formula  system  method  remark  distance from the attacked B to the leaving C [Å]  distance from the attacked B to the molecule's O [Å]  distance from the molecule's O to the transferred H [Å]  distance from the leaving C to the transferred H [Å]
amorphous SiBCN with 8 at.% H (Si28B24N54C8H10 model)  reaction B-C + CH3OH → B-OCH3 + H-C of one molecule with one B-C bond, at one 1.64 Å bond picked for a low transition state, with the attacked B bonded to 1 N and 2 C, and the leaving C to 2 B and 2 Si at angles of 91°, 117° and 121° to the bond, in the product  r2SCAN+rVV10  the glass is a bond-switching model; the molecule splits at another bond first  3.01  1.37  2.55  1.10